## K$_2$Ti$_3$O$_7$ (P2$_1$/m), gap: G0W0
the Bethe-Salpeter equation (on r2SCAN's bands, from G0W0's gap) results
calculated photon energy of the first bright exciton (counted from G0W0's gap): 4.39 eV

## clinopyroxene MgGeO$_3$, gap: G0W0
the Bethe-Salpeter equation (on r2SCAN's bands, from G0W0's gap) results
calculated photon energy of the first bright exciton (counted from G0W0's gap): 5.42 eV

## Ba$_3$SnTa$_2$O$_9$ (P6$_3$/m), gap: G0W0
the Bethe-Salpeter equation (on r2SCAN's bands, from G0W0's gap) results
calculated photon energy of the first bright exciton (counted from G0W0's gap): 3.50 eV

## CaMgAs$_2$O$_7$ (C2), gap: G0W0
the Bethe-Salpeter equation (on r2SCAN's bands, from G0W0's gap) results
calculated photon energy of the first bright exciton (counted from G0W0's gap): 6.00 eV